Simulation summary

We ran DFT (LDA) on LiOH (P4/nmm) and found that its calculated electronic band gap is 4.2 eV.

We ran DFT (PBE) on hexagonal NbSi₂ and found that its mean density of states in a window of roughly ±0.2 eV centred on EF is 0.368 states/eV per atom.

When a neutral N vacancy (next to 5 Hf and 1 Ti) in Hf2Ti3N5 (I4/mmm) (50-atom cell, from the pure elements) is calculated with r²SCAN+D3(BJ)-ATM (remark: doubtful: it includes the strain energy of another functional's geometry), the defect formation energy is 3.7 eV.

We ran hybrid DFT (HSE06) on a neutral Ti vacancy (site 1 of 2) in BaSr2Ti3O9 (P-3m1) (30-atom cell) and found that its calculated E_gap (HOMO-LUMO) is 1.237 eV, its net μ_spin per cell is 4 μ_B and its maximum local spin moment is 0.580 μ_B.

We ran DFT (r2SCAN) on the (100) In₃Ga₂As₅ surface (Imm2) (4.2 Å film) and found that its mean nearest-neighbour (NN) spacing is 2.478 Å, its slab thickness between the outermost nuclei is 2.924 Å and its smallest interatomic separation is 2.394 Å.

When the (110) surface of TiNbCu4 (Amm2) (3.8 Å film) is calculated with DFT (PBEsol), the surface energy σ is 2.1 J m⁻².

When Ge₃Si₂C (Imm2) is calculated with DFT (r2SCAN), the volume is 18 Å³/atom.

When an atomically thin sheet of HfTaSe₂Te₂ (Pm) (1 layer) is calculated with PBE+D3(BJ), the cleavage energy is 0.6 J m⁻².

We ran DFT (PBEsol) on an indium substitutional on molybdenum (In_Mo) (next to 4 S and 2 Se) in Mo₂S₃Se (P-1) (1 in 8) (remark: doubtful: it includes the strain energy of another functional's geometry) and found that its energy of substitution is 5.4 eV.

When the neutral aluminum vacancy (V_Al) (next to 4 As) in Al₄PAs₃ (Amm2) (64-atom cell) is calculated with DFT (PBEsol) (remark: doubtful: the moment doesn't fit the electron count, so bands are partly filled on this k-mesh), the calculated widest band gap in the vicinity of the Fermi level is 0.931 eV and the calculated E_gap (HOMO-LUMO) is 0.000 eV.

We ran DFT (PBEsol) on the (110) Ni₃Al₄ surface (C2/m) (7.2 Å film) and found that its mean nearest-neighbour (NN) spacing is 2.359 Å, its slab thickness between the outermost nuclei is 5.507 Å and its smallest interatomic separation is 2.340 Å.

When a (001) slab of Ag (about 12 Å thick, with Pt for the outermost Ag) is calculated with DFT (PBE), the mean density of states in a window of roughly ±0.2 eV centred on EF is 0.616 states/eV per atom.

We ran DFT (PBEsol) on Ti₂NBr (P-6m2) (under -1% of biaxial strain in the (0001) plane (on the ordered crystal's own axes)) and found that its mean density of states in a window of roughly ±0.4 eV centred on EF is 0.594 states/eV per atom.

When the (100) surface of PbFCl-type PrOCl (P4/nmm) (4.0 Å film) is calculated with rSCAN, the net magnetic moment μ is 0.7 μB per atom.

When rhombohedral K₂Sn₂O₃ is calculated with MACE-MPA-0 (machine-learned potential), the ΔEf is -1.6 eV per atom.

When Ba₂H₃NO₆ (P-62m) is calculated with DFT (PBE), the direction-averaged optical dielectric constant is 2.835.

We ran SevenNet-l3i5 (machine-learned potential) on MnCoPtNi (Pmm2) and found that its ΔEf is -0.1 eV per atom.

We ran MACE-MPA-0 (machine-learned potential) on TiIn₃O₆ (R3) and found that its volume is 13 Å³/atom.

When a neutral Li interstitial in Na5LiF6 (P-3m1) (36-atom cell, from the pure elements) is calculated with SevenNet-l3i5 (machine-learned potential), the defect formation energy is -0.4 eV.

We ran DFT (PBE) on a (0001) slab of RhPd₂ (about 14 Å thick ({111} on the underlying cubic axes), with Cu for the outermost Pd) and found that its mean nearest-neighbour (NN) spacing is 2.649 Å, its thickness between the outermost atoms is 10.89 Å and its distance from a substituted site to the nearest host atom in the film is 2.601 Å.

When Ti₄PdPt₃Si₄ (P-43m) is calculated with rSCAN, the volume is 17 Å³/atom.

We ran DFT (PBEsol) on the (11-20) AgCuAl₂ surface (P-6m2) (7.1 Å film) and found that its work function φ is 4.3 eV.

When IrPtSi₂ (Pmc2₁) is calculated with PET-OMAD-S (machine-learned potential), the G_VRH is 83.71 GPa and the Young's modulus E in the Hill approximation is 220.7 GPa.

We ran DFT (PBE) on the (11-20) Lu₂Pt₂BiSb surface (R3m) (9.2 Å film) (remark: doubtful: it includes the strain energy of another functional's geometry) and found that its surface energy σ is 1.1 J m⁻².